DFT results

orthorhombic U2Co2Sn in Pbam by r²SCAN -> modulus of rigidity 29 GPa, elastic modulus (E) 79 GPa
trirutile LiTaWO6 by r²SCAN -> ρ_calc 7.65 g/cm3, E_compound − E_competing phases -6 meV/atom, energy of cohesion 6.51 eV per atom
orthorhombic Sr4Ir5Sn3 in Amm2, without spin polarization by r²SCAN -> E_form -0.40 eV per atom
CaZn2As2 in P-3m1 by evGW0 from PBE -> lowest direct quasiparticle bandgap at the evGW₀ level 1.42 eV
tetragonal NaRhGeO4 in P4_122, ion: Na, by: vacancy, directions: 1 by r2SCAN (on a learned potential's structures, which DFT didn't relax again where its forces were small, with any size correction from that potential's own relaxations) -> Na vacancy migration barrier 0.16 eV
orthorhombic PNCl2 in Ama2 by rev-vdW-DF2 -> ρ_calc 2.16 g/cm3, E_compound − E_competing phases 23 meV/atom [experimental value: PNCl2 (cyclic tetramer): density 2.18 g/cm³]
hexagonal Sc2Pt3Ge in P6_3/mmc by r²SCAN -> volume per atom 16.9 Å^3/atom
trigonal TlBiSe2 in P-3m1 by r2SCAN+rVV10 -> volume per atom 30.1 Å^3/atom
hexagonal Sr3Ga5 in P-62m by r²SCAN -> magnetic moment per atom 0.00 μB per atom
high-temperature hexagonal CsCuCl3 in P63/mmc by PBE -> E_form -1.14 eV per atom
orthorhombic FeNiGe in Cmcm by r²SCAN -> E_form -0.13 eV per atom
trigonal Na8MnO in P-3m1 by a learned potential, which relaxed it where DFT didn't -> MLIP-relaxed volume 30.55 Å^3/atom, E_form (relaxed and evaluated with an ML potential) -0.354 eV per atom, energy above the hull after geometry optimization with a machine-learning force field alone 76 meV/atom
orthorhombic RbSiF5 in Ima2 by PBE0 -> volume per atom 15.0 Å^3/atom
tetragonal Zr4NiIr in I422 by r²SCAN -> theoretical band-gap energy 0.00 eV
trigonal Fe2OsO6 in P-31m by r²SCAN -> ρ_calc 7.28 g/cm3, energy of cohesion 5.22 eV per atom, electronic density of states at the Fermi level N(E_F) 0.124 per eV per atom
monoclinic Ba2NdTaO6 in C2/m by HSE06 (remark: 4f levels left out) -> theoretical minimum vertical gap between the valence and conduction bands 5.28 eV